Computed values

compound & space group & case & method & remark & result \\
\hline
HfVCN & P-6m2 & on the lattice of HfNbCN & r²SCAN & - & theoretical band gap 0.00 eV \\
Mg2PtZn & P4/mmm & - & HSE & - & bulk modulus 90 GPa \\
Se & P3$_{1}$21 & +0.75% shear, axes [11$\bar{2}$0] and [0001] & rev-vdW-DF2 & doubtful & mean distance to the nearest neighbour 2.458 Å; shortest distance from Se to its first shell of neighbours 2.458 Å; longest distance from Se to its first shell of neighbours 2.459 Å \\
Hg$_{4}$SeS$_{3}$ & P$\bar{4}$3m & - & AM05 & doubtful: it includes the strain energy of another functional's geometry & energy of mixing from HgSe and HgS in the F-43m structure 4.030 meV/atom \\
La$_{2}$PdCuGe$_{2}$ & P$\bar{6}$m2 & - & optB88-vdW & - & theoretical band gap 0.00 eV \\
CrPd$_{2}$Ni$_{3}$P$_{3}$ & Amm2 & - & HSE & - & density of states within about 0.4 eV of the Fermi level 0.304 states/eV per atom; spin polarisation near the Fermi level -8.79 %; largest spin moment on one atom 3.030 μB; energy of mixing from PdNiP and CrNiP in the P-62m structure 16.38 meV/atom \\
CuHg$_{2}$AlTeS$_{3}$ & P1 & - & BEEF-vdW & - & volume 25.4 Å³ per atom \\
CsK$_{2}$Rb$_{2}$F$_{5}$ & C2/m & - & GGA-PBEsol & without LO-TO splitting & top optical phonon 243 cm⁻¹ \\
Ca$_{2}$Mg$_{2}$Au$_{4}$AlGa & C222 & (010)-plane biaxial strain: -4.5% & r²SCAN & - & energy relative to the unstrained cell 24.15 meV/atom; mean in-plane stress, positive in tension -4.429 GPa \\
AlB2-type ZrB$_{2}$ & P6/mmm & -0.8% uniaxial strain parallel to [1$\bar{1}$00] & LAK & - & density of states within about 0.2 eV of the Fermi level 0.097 states/eV per atom; energy relative to the unstrained cell 1.198 meV/atom; uniaxial stress, positive in tension -4.501 GPa \\
TlHCl$_{2}$ & R$\bar{3}$m & - & GGA-PBEsol & - & mean electron mass 0.61 electron masses \\
VNi$_{5}$ & Cmmm & - & MACE-MPA-0 (machine-learned potential) & without LO-TO splitting & top optical phonon 266 cm⁻¹ \\
Cs2HfI6 & Fm-3m & - & r²SCAN & - & lowest optical phonon at the zone centre (negative if imaginary) 15.95 cm⁻¹ \\
NaAgCl$_{2}$ & P$\bar{4}$m2 & - & GGA-PBEsol & - & static permittivity 4.9 \\
In3Al2P4Sb & Imm2 & - & PBEsol+D3(BJ) & - & theoretical smallest direct gap 0.578 eV \\
CsLaTe$_{2}$ & R3m & -2.4% uniaxial strain parallel to [11$\bar{2}$0] & r²SCAN & - & volume 43.6 Å³ per atom \\